Calculated properties

intermetallic TiNbMo₁₄ (No. 65), Nb_Mo⁰ (site 1 of 6), 32-atom cell | DFT (r2SCAN) | density of states within about 0.4 eV of the Fermi energy: 0.521 states/eV per atom
indium bismuth telluride InBi₄Te₇ (No. 164) | rev-vdW-DF2 | density of states within about 0.4 eV of the Fermi energy: 0.225 states/eV per atom
VMo3N4 (P-6m2) | DFT (r2SCAN) | density of states within about 0.4 eV of the Fermi energy: 0.517 states/eV per atom | enthalpy of mixing ΔH_mix from the P6̄m2 end members MoN and VN: -11.09 meV per atom
intermetallic ScPdGa₅ (No. 123), Sc_Pd⁰, 28-atom cell | r2SCAN+rVV10 | density of states within about 0.4 eV of the Fermi energy: 0.343 states/eV per atom
In₂TeSe (No. 166), Cl_Se, 1 in 7 | optB88-vdW | density of states within about 0.4 eV of the Fermi energy: 0.479 states/eV per atom
intermetallic Nb₅W₃ (No. 123), V_W⁰ (site 1 of 2), 32-atom cell | DFT-PBEsol | density of states within about 0.4 eV of the Fermi energy: 0.878 states/eV per atom
tantalum tungsten selenide TaWSe₄ (No. 51) | optB86b-vdW | density of states within about 0.4 eV of the Fermi energy: 0.488 states/eV per atom
intermetallic V₂Mo₂Al₃ (No. 166), W_Mo, 1 in 8 | optB88-vdW | density of states within about 0.4 eV of the Fermi energy: 0.629 states/eV per atom
GeSiC (110) surface (No. 109), 5.9 Å film | mBEEF | density of states within about 0.4 eV of the Fermi energy: 0.305 states/eV per atom
PtAl2In2Ga (P-4m2) | hybrid DFT (HSE06) | density of states within about 0.4 eV of the Fermi energy: 0.265 states/eV per atom | modulus of rigidity (Hill average): 29.50 GPa | Young's modulus (Voigt–Reuss–Hill average): 78.85 GPa | polycrystalline Poisson's ratio ν (Hill average): 0.337 | aggregate compressional wave velocity VP: 4.019 km/s | S-wave velocity of the polycrystalline material: 1.995 km/s
intermetallic Y₄Pd₃Cu (No. 25), Pdᵢ⁰, 32-atom cell | r2SCAN+SOC | density of states within about 0.4 eV of the Fermi energy: 0.637 states/eV per atom
niobium chromium nitride NbCrN (No. 129), Pb_Nb, 1 in 8 | hybrid DFT (HSE06) | density of states within about 0.4 eV of the Fermi energy: 0.286 states/eV per atom
ruthenium iridium silicide RuIr₂Si₂ (No. 164) | optB88-vdW | density of states within about 0.4 eV of the Fermi energy: 0.563 states/eV per atom
LaPdSn (P31m), neutral Pd-on-Sn antisite, 27-atom cell | DFT-PBEsol | density of states within about 0.4 eV of the Fermi energy: 0.490 states/eV per atom
lanthanum yttrium gallium nitride La₂YGaN (No. 123), V_La⁰, 30-atom cell | DFT-PBEsol | density of states within about 0.4 eV of the Fermi energy: 0.610 states/eV per atom
TaPt9Ga2 (P4/mmm), neutral Pt vacancy (site 1 of 4), 24-atom cell | v2-sregTM | density of states within about 0.4 eV of the Fermi energy: 0.431 states/eV per atom